[HISS+SOC] MoPtGa in Cmmm (remark: doubtful: it relaxed to a cell whose proportions differ from the given one's by over 8%): computed bandgap energy = 0.00 eV
[HSE06] In3BP4 in Amm2: computed bandgap energy = 0.71 eV
[LDA] cubic perovskite CsMgF3, starting from the Pm-3m structure: computed bandgap energy = 7.10 eV
[vdW-DF2] SrPb2SnTe3S in Pm, uniaxially strained by +1% along [100]: computed bandgap energy = 0.89 eV